compound & case & method & remark & result \\
\hline
interstitial N at the (211) twin boundary in θ-CuAl2 & lowest-energy site, one solute atom per 0.74 nm² & r2SCAN meta-GGA & - & minimum N-Al distance from the solute 1.84 Å; net Bader charge of the N solute -2.55 e; Voronoi volume of the N solute 10.5 Å³ \\
N interstitial at the coincidence-lattice interface between Al$_{3}$Sc(111) and Ru(0001) & energetically most stable site, one solute per 0.87 nm², matched 3:13 in surface cells, 16.1° rotated, Ru at 2.7% and 2.7% strain & r2SCAN meta-GGA & an idealized interface, with no sites tried inside the Ru & minimum N-Al distance from the solute 1.98 Å; minimum N-Sc distance from the solute 2.16 Å; net Bader charge of the N solute -2.65 e; Voronoi volume of the N solute 8.9 Å³ \\
N interstitial at the Σ5 (210)[001] symmetric tilt grain boundary in CsCl-type RuAl & lowest-energy site, one solute atom per 1.19 nm² & r2SCAN meta-GGA & - & minimum N-Al distance from the solute 1.87 Å; minimum N-Ru distance from the solute 2.08 Å; net Bader charge of the N solute -1.73 e; Voronoi volume of the N solute 8.4 Å³ \\